DFT results

According to HSE06, CsZn2I5 [C2] has an enthalpy of formation of -1.08 eV atom⁻¹.